Relaxed structures from a DFT study of Cl on Te's site at the Zn core of the 30° Shockley partial in ZnTe (F-43m)

They can include metastable forms and reference structures, such as a clean host or a free molecule. Learned potentials proposed many of the starting structures, and made any amorphous part.

The defect in the perfect supercell (ClTe287Zn288, charge -1), relaxed in r2SCAN:
576
Lattice="22.469 -21.184 0 22.469 21.184 0 0 0 17.2967" pbc="T T T"
Te 22.466 -18.539 -0.001
Zn 24.963 -17.655 0
Te 17.474 -15.003 0
Te 24.964 -15.007 0
Zn 19.971 -14.122 -0.001
Zn 27.46 -14.124 -0.001
Te 12.482 -11.473 -0.001
Te 19.97 -11.473 0
Te 27.46 -11.476 0
Zn 14.979 -10.59 0
Zn 22.467 -10.592 -0.001
Zn 29.956 -10.594 -0.001
Te 14.979 -7.942 -0.001
Te 22.467 -7.944 0
Te 29.957 -7.946 0.001
Zn 9.986 -7.06 -0.001
Zn 17.475 -7.06 0
Zn 24.964 -7.061 0
Zn 32.452 -7.067 0.006
Te 9.986 -4.412 0
Te 17.475 -4.412 0
Te 24.962 -4.414 -0.001
Zn 4.991 -3.53 -0.001
Zn 12.482 -3.529 -0.001
Zn 19.972 -3.531 0
Zn 27.46 -3.533 0.001
Te 4.99 -0.882 -0.001
Te 12.482 -0.881 0
Te 19.974 -0.883 0
Te 27.463 -0.884 0
Zn 7.487 0.001 0
Zn 14.979 0.002 0
Zn 22.471 -0.001 0.001
Zn 29.959 -0.001 0.004
Zn 37.451 0.005 0.005
Te 7.488 2.649 -0.001
Te 22.471 2.647 0
Te 29.96 2.647 0
Te 37.448 2.65 0
Te 14.979 2.65 0
Zn 9.985 3.533 0
Zn 17.477 3.532 -0.001
Zn 24.968 3.529 0.001
Zn 32.456 3.533 0.002
Zn 39.945 3.533 -0.002
Te 9.986 6.181 -0.002
Te 17.476 6.179 -0.001
Te 24.968 6.177 0
Te 32.455 6.181 -0.001
Zn 12.482 7.067 0
Zn 19.973 7.059 -0.001
Zn 27.464 7.06 0.001
Zn 34.951 7.063 0
Te 19.974 9.708 0
Te 27.464 9.708 0
Zn 14.98 10.605 -0.001
Zn 22.471 10.59 -0.001
Zn 29.96 10.593 0
Te 22.47 13.238 -0.001
Te 29.959 13.241 0
Zn 17.484 14.116 0.001
Zn 24.966 14.122 -0.001
Te 24.964 16.77 -0.001
Zn 19.962 17.648 0
Zn 22.463 21.181 0
Te 36.209 -4.421 2.135
Zn 21.219 -17.655 2.161
Te 21.218 -15.006 2.162
Te 28.71 -15.005 2.162
Zn 16.227 -14.12 2.162
Zn 23.714 -14.124 2.161
Te 16.227 -11.472 2.162
Te 23.714 -11.476 2.162
Te 31.206 -11.475 2.162
Zn 11.235 -10.591 2.162
Zn 18.723 -10.59 2.162
Zn 26.21 -10.594 2.161
Te 11.234 -7.943 2.162
Te 18.723 -7.942 2.162
Te 26.211 -7.946 2.162
Te 33.703 -7.947 2.164
Zn 13.731 -7.06 2.161
Zn 21.22 -7.061 2.162
Zn 28.707 -7.062 2.162
Zn 36.199 -7.067 2.167
Te 6.24 -4.412 2.161
Te 13.73 -4.412 2.161
Te 21.22 -4.413 2.162
Te 28.713 -4.416 2.158
Zn 8.736 -3.529 2.162
Zn 16.226 -3.529 2.161
Zn 23.717 -3.532 2.163
Zn 31.216 -3.537 2.151
Zn 38.7 -3.529 2.166
Te 1.247 -0.884 2.161
Te 8.737 -0.882 2.161
Te 16.227 -0.881 2.162
Te 23.719 -0.884 2.163
Te 31.214 -0.888 2.159
Te 38.697 -0.883 2.164
Zn 3.743 0 2.162
Zn 11.233 0.002 2.162
Zn 18.725 0 2.162
Zn 26.217 -0.002 2.164
Zn 33.712 -0.007 2.151
Zn 41.195 0 2.161
Te 3.745 2.648 2.162
Te 11.234 2.649 2.161
Te 18.724 2.648 2.161
Te 26.216 2.646 2.162
Te 33.706 2.645 2.158
Te 41.191 2.647 2.161
Zn 6.241 3.531 2.162
Zn 13.73 3.533 2.162
Zn 21.221 3.529 2.161
Zn 28.713 3.528 2.164
Zn 36.198 3.533 2.163
Te 13.732 6.181 2.161
Te 21.221 6.177 2.161
Te 28.713 6.177 2.162
Te 36.2 6.181 2.162
Zn 8.738 7.061 2.161
Zn 16.23 7.064 2.163
Zn 23.718 7.06 2.161
Zn 31.209 7.062 2.163
Te 16.23 9.712 2.16
Te 23.718 9.708 2.161
Te 31.208 9.71 2.162
Zn 11.235 10.588 2.162
Zn 18.726 10.588 2.164
Zn 26.215 10.591 2.161
Te 18.728 13.237 2.163
Te 26.214 13.239 2.161
Zn 21.225 14.122 2.163
Zn 28.71 14.125 2.161
Te 21.22 16.768 2.161
Zn 23.717 17.651 2.164
Te 22.468 -18.536 4.324
Zn 24.965 -17.654 4.323
Te 17.475 -15.006 4.324
Te 24.964 -15.005 4.323
Zn 19.971 -14.123 4.324
Zn 27.461 -14.123 4.324
Te 12.482 -11.473 4.324
Te 19.971 -11.475 4.324
Te 27.46 -11.475 4.323
Zn 14.978 -10.59 4.324
Zn 22.467 -10.593 4.324
Zn 29.958 -10.593 4.324
Te 14.978 -7.942 4.324
Te 22.468 -7.945 4.325
Te 29.957 -7.945 4.324
Zn 9.985 -7.059 4.323
Zn 17.474 -7.06 4.324
Zn 24.964 -7.062 4.324
Zn 32.453 -7.06 4.326
Te 9.986 -4.412 4.323
Te 17.473 -4.412 4.324
Te 24.965 -4.414 4.324
Te 32.461 -4.414 4.319
Te 39.948 -4.415 4.323
Zn 4.995 -3.531 4.325
Zn 12.482 -3.529 4.324
Zn 19.97 -3.531 4.323
Zn 27.465 -3.535 4.321
Zn 34.962 -3.539 4.314
Te 4.993 -0.883 4.324
Te 12.482 -0.881 4.324
Te 19.973 -0.883 4.324
Te 27.466 -0.886 4.324
Te 34.953 -0.889 4.319
Te 42.441 -0.884 4.324
Zn 0 -0.001 4.323
Zn 7.489 0 4.324
Zn 14.979 0.002 4.324
Zn 22.47 -0.001 4.324
Zn 29.965 -0.005 4.322
Zn 37.445 0 4.326
Te 7.49 2.648 4.324
Te 14.98 2.649 4.324
Te 22.469 2.647 4.323
Te 29.962 2.645 4.324
Te 37.448 2.648 4.324
Zn 9.986 3.531 4.324
Zn 17.478 3.53 4.325
Zn 24.966 3.529 4.324
Zn 32.46 3.529 4.322
Zn 39.944 3.53 4.324
Te 9.986 6.179 4.324
Te 17.478 6.177 4.324
Te 24.967 6.177 4.323
Te 32.456 6.179 4.325
Zn 12.484 7.061 4.324
Zn 19.974 7.059 4.325
Zn 27.463 7.059 4.324
Zn 34.95 7.062 4.324
Te 12.484 9.709 4.324
Te 19.977 9.707 4.325
Te 27.463 9.708 4.323
Zn 14.982 10.588 4.323
Zn 22.473 10.589 4.326
Zn 29.959 10.594 4.323
Te 14.981 13.237 4.324
Te 22.473 13.237 4.325
Te 29.958 13.242 4.322
Zn 17.477 14.121 4.323
Zn 24.968 14.122 4.325
Te 24.969 16.769 4.325
Zn 19.976 17.651 4.323
Zn 21.221 -17.653 6.486
Te 21.22 -15.005 6.486
Te 28.709 -15.006 6.486
Zn 16.226 -14.123 6.486
Zn 23.717 -14.123 6.486
Te 16.225 -11.475 6.486
Te 23.717 -11.475 6.486
Te 31.206 -11.476 6.486
Zn 11.233 -10.59 6.486
Zn 18.721 -10.592 6.485
Zn 26.214 -10.592 6.486
Te 11.234 -7.942 6.486
Te 18.721 -7.944 6.486
Te 26.214 -7.944 6.486
Te 33.704 -7.945 6.486
Zn 13.73 -7.059 6.486
Zn 21.218 -7.062 6.485
Zn 28.711 -7.061 6.486
Zn 36.202 -7.061 6.485
Te 6.244 -4.413 6.487
Te 13.73 -4.411 6.486
Te 21.216 -4.415 6.485
Te 28.714 -4.414 6.486
Te 36.204 -4.417 6.486
Zn 8.739 -3.53 6.486
Zn 16.226 -3.529 6.486
Zn 23.713 -3.533 6.484
Zn 31.214 -3.536 6.487
Zn 38.697 -3.533 6.486
Te 1.247 -0.884 6.486
Te 8.738 -0.882 6.486
Te 16.228 -0.881 6.486
Te 23.718 -0.884 6.486
Te 31.211 -0.887 6.487
Te 38.697 -0.884 6.486
Zn 3.744 0 6.486
Zn 11.234 0.001 6.486
Zn 18.726 -0.001 6.487
Zn 26.216 -0.002 6.486
Zn 33.709 -0.006 6.486
Zn 41.193 0 6.486
Te 3.744 2.648 6.486
Te 11.235 2.649 6.486
Te 18.727 2.646 6.487
Te 26.214 2.646 6.486
Te 33.704 2.644 6.486
Te 41.194 2.648 6.486
Zn 6.24 3.53 6.486
Zn 13.732 3.531 6.486
Zn 21.223 3.529 6.487
Zn 28.712 3.527 6.486
Zn 36.198 3.53 6.486
Te 13.732 6.179 6.486
Te 21.224 6.176 6.486
Te 28.711 6.177 6.486
Te 36.199 6.178 6.486
Zn 8.737 7.061 6.486
Zn 16.23 7.059 6.486
Zn 23.721 7.059 6.487
Zn 31.207 7.064 6.485
Te 16.229 9.707 6.486
Te 23.722 9.706 6.487
Te 31.206 9.713 6.485
Zn 11.233 10.591 6.486
Zn 18.726 10.589 6.485
Zn 26.218 10.59 6.487
Te 18.726 13.238 6.485
Te 26.217 13.238 6.486
Zn 21.223 14.122 6.485
Zn 28.712 14.124 6.486
Te 21.223 16.769 6.486
Zn 23.719 17.651 6.486
Te 22.469 -18.536 8.648
Zn 24.965 -17.653 8.649
Te 17.474 -15.005 8.648
Te 24.965 -15.005 8.648
Zn 19.971 -14.123 8.648
Zn 27.462 -14.123 8.649
Te 12.482 -11.473 8.647
Te 19.97 -11.475 8.647
Te 27.462 -11.475 8.648
Zn 14.978 -10.59 8.648
Zn 22.466 -10.593 8.647
Zn 29.959 -10.593 8.648
Te 14.978 -7.942 8.648
Te 22.466 -7.945 8.647
Te 29.959 -7.945 8.649
Zn 9.986 -7.06 8.648
Zn 17.474 -7.06 8.648
Zn 24.963 -7.062 8.647
Zn 32.455 -7.06 8.646
Te 9.987 -4.412 8.649
Te 17.474 -4.412 8.648
Te 24.963 -4.414 8.646
Te 39.949 -4.415 8.647
Zn 4.993 -3.53 8.647
Zn 12.482 -3.529 8.648
Zn 19.971 -3.531 8.649
Zn 27.462 -3.535 8.649
Te 4.992 -0.882 8.648
Te 12.482 -0.881 8.649
Te 19.974 -0.883 8.649
Te 27.465 -0.885 8.648
Te 42.442 -0.884 8.648
Zn 0 -0.001 8.649
Zn 7.488 0.001 8.648
Zn 14.979 0.002 8.648
Zn 22.471 -0.001 8.648
Zn 37.446 0 8.645
Te 7.489 2.649 8.648
Te 14.98 2.649 8.649
Te 22.471 2.647 8.649
Te 29.961 2.645 8.648
Te 37.448 2.648 8.648
Zn 9.986 3.531 8.648
Zn 17.477 3.53 8.647
Zn 24.968 3.529 8.648
Zn 32.458 3.53 8.65
Zn 39.944 3.53 8.647
Te 9.986 6.179 8.648
Te 17.477 6.177 8.648
Te 24.968 6.177 8.649
Te 32.455 6.18 8.647
Zn 12.483 7.061 8.649
Zn 19.974 7.059 8.647
Zn 27.465 7.059 8.648
Zn 34.95 7.063 8.648
Te 12.484 9.709 8.648
Te 19.975 9.707 8.647
Te 27.465 9.708 8.649
Zn 14.983 10.588 8.649
Zn 22.471 10.59 8.646
Zn 29.96 10.594 8.648
Te 14.982 13.237 8.646
Te 22.471 13.238 8.647
Te 29.959 13.242 8.649
Zn 17.477 14.121 8.648
Zn 24.967 14.122 8.647
Te 24.966 16.77 8.648
Zn 19.977 17.651 8.65
Te 32.462 -4.414 8.654
Zn 34.962 -3.539 8.658
Te 34.954 -0.889 8.654
Zn 29.963 -0.005 8.651
Zn 21.219 -17.655 10.81
Te 21.218 -15.006 10.81
Te 28.71 -15.005 10.811
Zn 16.227 -14.12 10.81
Zn 23.714 -14.124 10.81
Te 16.227 -11.472 10.809
Te 23.713 -11.476 10.809
Te 31.207 -11.475 10.811
Zn 11.234 -10.591 10.81
Zn 18.723 -10.59 10.81
Zn 26.21 -10.594 10.809
Te 11.234 -7.943 10.81
Te 18.724 -7.942 10.81
Te 26.21 -7.946 10.809
Te 33.703 -7.946 10.809
Zn 13.73 -7.06 10.81
Zn 21.221 -7.061 10.81
Zn 28.706 -7.062 10.809
Zn 36.199 -7.067 10.803
Te 6.24 -4.412 10.811
Te 13.73 -4.412 10.811
Te 21.22 -4.413 10.81
Te 28.71 -4.416 10.812
Te 36.211 -4.422 10.835
Zn 8.736 -3.529 10.81
Zn 16.226 -3.529 10.81
Zn 23.717 -3.532 10.809
Zn 31.214 -3.537 10.82
Zn 38.701 -3.529 10.803
Te 1.246 -0.884 10.812
Te 8.737 -0.882 10.81
Te 16.227 -0.881 10.811
Te 23.719 -0.884 10.81
Te 31.213 -0.888 10.814
Te 38.697 -0.883 10.808
Zn 3.742 0 10.811
Zn 11.233 0.002 10.81
Zn 18.725 0 10.81
Zn 26.217 -0.002 10.809
Zn 33.711 -0.007 10.82
Zn 41.195 0 10.81
Te 3.744 2.648 10.811
Te 11.234 2.649 10.81
Te 18.724 2.648 10.811
Te 26.216 2.646 10.81
Te 33.706 2.646 10.813
Te 41.191 2.648 10.81
Zn 6.241 3.531 10.811
Zn 13.73 3.533 10.81
Zn 21.221 3.529 10.81
Zn 28.713 3.528 10.809
Zn 36.198 3.533 10.809
Te 13.732 6.181 10.812
Te 21.221 6.178 10.81
Te 28.713 6.177 10.811
Te 36.2 6.181 10.809
Zn 8.738 7.061 10.811
Zn 16.23 7.064 10.81
Zn 23.718 7.06 10.81
Zn 31.209 7.062 10.809
Te 16.229 9.713 10.813
Te 23.718 9.708 10.81
Te 31.207 9.71 10.81
Zn 11.235 10.589 10.811
Zn 18.726 10.588 10.809
Zn 26.215 10.591 10.81
Te 18.727 13.237 10.809
Te 26.214 13.239 10.81
Zn 21.224 14.122 10.809
Zn 28.71 14.125 10.81
Te 21.218 16.768 10.814
Zn 23.715 17.651 10.81
Te 22.465 -18.538 12.973
Zn 24.961 -17.655 12.972
Te 17.475 -15.003 12.972
Te 24.962 -15.006 12.972
Zn 19.972 -14.121 12.973
Zn 27.459 -14.124 12.972
Te 12.483 -11.473 12.972
Te 19.971 -11.473 12.972
Te 27.458 -11.476 12.971
Zn 14.979 -10.59 12.972
Zn 22.468 -10.592 12.973
Zn 29.955 -10.594 12.973
Te 14.978 -7.942 12.972
Te 22.468 -7.944 12.973
Te 29.955 -7.945 12.971
Zn 9.985 -7.059 12.972
Zn 17.475 -7.06 12.972
Zn 24.965 -7.062 12.972
Zn 32.45 -7.066 12.966
Te 9.986 -4.412 12.972
Te 17.474 -4.412 12.972
Te 24.964 -4.414 12.972
Te 32.471 -4.42 12.991
Te 39.92 -4.421 12.977
Zn 4.992 -3.53 12.973
Zn 12.482 -3.528 12.972
Zn 19.971 -3.531 12.971
Zn 27.46 -3.533 12.97
Zn 34.962 -3.538 12.987
Te 4.991 -0.882 12.973
Te 12.482 -0.881 12.972
Te 19.973 -0.883 12.972
Te 27.464 -0.884 12.973
Te 34.963 -0.896 12.992
Te 42.433 -0.887 12.975
Zn 7.488 0.001 12.972
Zn 14.979 0.002 12.973
Zn 22.47 -0.001 12.972
Zn 29.96 -0.001 12.97
Zn 37.451 0.006 12.966
Te 7.489 2.649 12.973
Te 22.47 2.647 12.972
Te 29.96 2.647 12.972
Te 14.979 2.65 12.973
Te 37.449 2.651 12.971
Zn 9.986 3.533 12.972
Zn 17.477 3.532 12.973
Zn 24.967 3.529 12.971
Zn 32.456 3.533 12.97
Zn 39.946 3.534 12.973
Te 9.987 6.181 12.973
Te 17.476 6.18 12.973
Te 24.967 6.177 12.972
Te 32.455 6.181 12.972
Zn 12.483 7.067 12.973
Zn 19.973 7.06 12.972
Zn 27.463 7.06 12.972
Zn 34.952 7.062 12.971
Te 12.485 9.717 12.975
Te 19.975 9.708 12.972
Te 27.463 9.708 12.972
Zn 14.979 10.606 12.974
Zn 22.471 10.59 12.973
Zn 29.959 10.594 12.972
Te 22.471 13.238 12.972
Te 29.958 13.242 12.972
Te 14.978 13.265 12.977
Zn 17.484 14.116 12.971
Zn 24.967 14.122 12.972
Te 24.965 16.77 12.974
Zn 19.959 17.648 12.975
Zn 22.462 21.181 12.972
Zn 21.215 -17.654 15.135
Te 21.22 -15.004 15.134
Te 28.707 -15.006 15.134
Zn 16.227 -14.122 15.134
Zn 23.716 -14.122 15.135
Te 16.226 -11.473 15.134
Te 23.716 -11.474 15.134
Te 31.207 -11.47 15.134
Zn 11.234 -10.59 15.134
Zn 18.723 -10.591 15.134
Zn 26.213 -10.592 15.135
Zn 33.704 -10.576 15.135
Te 11.234 -7.942 15.134
Te 18.723 -7.943 15.134
Te 26.214 -7.944 15.135
Te 33.71 -7.917 15.134
Zn 13.73 -7.059 15.134
Zn 21.22 -7.061 15.134
Zn 28.71 -7.061 15.135
Zn 36.201 -7.044 15.134
Te 6.242 -4.412 15.135
Te 13.73 -4.411 15.134
Te 21.217 -4.414 15.134
Te 28.708 -4.414 15.134
Cl 36.216 -4.423 15.138
Zn 8.738 -3.529 15.135
Zn 16.227 -3.529 15.134
Zn 23.714 -3.532 15.133
Zn 31.2 -3.528 15.134
Zn 38.682 -3.538 15.135
Te 1.243 -0.886 15.134
Te 8.737 -0.881 15.135
Te 16.228 -0.881 15.134
Te 23.718 -0.883 15.134
Te 31.206 -0.882 15.135
Te 38.673 -0.897 15.134
Zn 3.74 -0.001 15.134
Zn 11.234 0.002 15.134
Zn 18.726 0 15.135
Zn 26.215 -0.001 15.134
Zn 33.699 0.006 15.134
Zn 41.179 -0.007 15.135
Te 3.741 2.646 15.134
Te 18.726 2.648 15.135
Te 26.214 2.647 15.134
Te 41.188 2.645 15.134
Te 11.234 2.65 15.135
Te 33.703 2.651 15.134
Zn 6.237 3.531 15.134
Zn 13.731 3.534 15.134
Zn 21.222 3.529 15.135
Zn 28.711 3.529 15.134
Zn 36.2 3.531 15.134
Te 13.731 6.182 15.135
Te 21.223 6.177 15.134
Te 28.711 6.178 15.134
Te 36.2 6.18 15.134
Zn 8.734 7.066 15.134
Zn 16.228 7.065 15.134
Zn 23.72 7.059 15.135
Zn 31.207 7.064 15.134
Te 16.225 9.715 15.134
Te 23.72 9.707 15.135
Te 31.207 9.712 15.134
Zn 18.724 10.587 15.134
Zn 26.216 10.591 15.135
Te 18.727 13.236 15.134
Te 26.215 13.239 15.134
Zn 21.224 14.122 15.133
Zn 28.711 14.124 15.134
Te 21.213 16.769 15.135
Zn 23.712 17.651 15.134
Te 32.474 -4.42 17.277
Te 39.923 -4.421 17.291
Zn 34.963 -3.539 17.28
Te 34.964 -0.898 17.277
Te 42.434 -0.888 17.294
Te 12.484 9.717 17.294
Te 14.978 13.264 17.29
